[MACE-MPA-0 (machine-learned potential)] HgCdSeTe (Pm), uniaxial strain ε = -1.6% along [001] (remark: without LO-TO splitting): highest-frequency Γ mode without LO–TO splitting = 161 cm-1
[DD-r²SCANH] CdAgLaSb2 (P3m1), [11-20]–[1-100] shear strain: +3%: calculated smallest direct gap = 0.999 eV
[SG4] Be2Zn3S3Te2 (R3m): ΔE_f = -0.5 eV atom⁻¹
[GGA-PBEsol] Be2SSe (I-42d): Debye characteristic temperature from elastic data = 548.5 K
[CAM-B3LYP] AlZnAsS (R3m): calculated smallest direct gap = 4.945 eV
[PET-MAD-S 1.6 (machine-learned potential)] Al2La2Sr (Cmmm): ΔE_f = -0.3 eV atom⁻¹
[r²SCAN] AgCa2 (I4/mcm): density of states within about 0.2 eV of the Fermi energy = 0.718 states/eV per atom, isotropically averaged Drude plasma energy = 4.649 eV, ab-plane unscreened plasma frequency = 4.598 eV, c-axis Drude plasma frequency = 4.750 eV, direction-averaged resistivity scaling figure of merit (ρ_0λ) = 13.96 10⁻¹⁶ Ω m², basal-plane ρλ = 14.00 10⁻¹⁶ Ω m²
[r²SCAN] HgPb3Se3Te (R3m): lattice parameter a = 10.24 Å, unit-cell edge length c = 8.551 Å, calculated density = 7.612 g cm⁻³, average nearest-neighbor distance = 2.773 Å, minimum first-shell coordination distance d_min of Pb = 2.837 Å, maximum first-shell Pb–neighbour separation r_max = 3.567 Å
[r²SCAN] Al4CuRh2 (P4/mmm) (remark: doubtful): density of states within about 0.2 eV of the Fermi energy = 0.373 states/eV per atom
[MACE-MPA-0+D3(BJ) (machine-learned potential)] CdAgPO4 (I-4): lowest optical phonon frequency at Γ (imaginary shown as negative) = 31.89 cm-1
[r²SCAN] BiInO4 (Cmmm), biaxially strained by +1.5% in the (001) plane: atomic volume = 14 Å^3/atom
[GGA-PBEsol] Cu2MgSr (R3m), at the lattice parameters of SrMgZn2: out-of-plane (c-axis) ρλ product = 22.19 10⁻¹⁶ Ω m²
[PET-OMAD-S+D3(BJ) (machine-learned potential)] Ca2SrNP (P4/mmm): atomic volume = 21 Å^3/atom
[MS-PBEl] Sn2Cd2SeTe3 (R3m) (remark: doubtful: it includes the strain energy of another functional's geometry): ΔE_f = -0.3 eV atom⁻¹
[r²SCAN] AlP (P42/mnm), biaxially strained by -1.5% in the (100) plane: ε_s = 9; vs lab value: unstrained AlP (zincblende, F-43m): static permittivity = 9.8
[WC] RhTiHf2 (P4/mmm), at the lattice parameters of Hf2MnRh: density of states within about 0.2 eV of the Fermi energy = 1.171 states/eV per atom, Fermi velocity averaged over the Fermi surface = 3.075 10⁵ m/s
[mBJ] Hf2N2S (P63/mmc): calculated energy gap = 1.8 eV
[PET-OMat-S (machine-learned potential)] RbAlC2O6 (R-3): lowest optical phonon frequency at Γ (imaginary shown as negative) = 86.56 cm-1, Tr(κ_L)/3 at 300 K = 3.556 W m-1 K-1, phonon thermal conductivity κ_ph in the plane normal to c at 300 K = 4.514 W m-1 K-1, c-axis lattice thermal conductivity at 300 K = 1.639 W m-1 K-1, κ_l,avg (300 K, no isotope scattering) = 3.573 W m-1 K-1
[r²SCAN] AuPdTi2La (I4mm), at the lattice parameters of LaTi2PdRh: density of states within about 0.2 eV of the Fermi energy = 1.075 states/eV per atom
[MACE-MPA-0 (machine-learned potential)] Sr2Ba2As2O (I4/mmm): stiffness matrix element C44 = 21.81 GPa, Poisson's ratio from the Hill-averaged bulk and shear moduli = 0.227, polycrystalline longitudinal sound velocity = 3.956 km/s, polycrystalline transverse sound velocity = 2.352 km/s, Debye characteristic temperature from elastic data = 248.7 K
[HISS] Pb2SeTe (Pmm2), uniaxial strain ε = +2.4% along [010] (remark: without LO-TO splitting): highest-frequency Γ mode without LO–TO splitting = 98 cm-1
[r²SCAN] ZrTiGe (P4/nmm), at the lattice parameters of TiVGe (remark: doubtful: the average over energy may be far from the value at the Fermi level itself, and can even change the other way): density of states within about 0.2 eV of the Fermi energy = 0.532 states/eV per atom
[r²SCAN] IrGe2 (Fm-3m): atomic volume = 17 Å^3/atom
[HSE06+D3] ZrHfCl4 (Pm): ω_max(Γ) of the simulation cell = 344.4 cm-1, E_mix (ref. ZrCl2 and HfCl2, both R3m) = 0.365 meV atom⁻¹